ZnFeTi(PO4)3 [#161] (at 300 K) was studied in r2SCAN+U, where its lattice thermal conductivity within one 100 nm grain (a) equals 1.8 W/(m K), its lattice thermal conductivity within one 100 nm grain (b) equals 1.8 W/(m K) and its lattice thermal conductivity within one 100 nm grain (c) equals 1.5 W/(m K).
Within r²SCAN, SmZrF7 [#4] (at 300 K) is found to have a lattice thermal conductivity within one 100 nm grain (a) of 0.97 W/(m K), a lattice thermal conductivity within one 100 nm grain (b) of 1.1 W/(m K) and a lattice thermal conductivity within one 100 nm grain (c) of 0.87 W/(m K).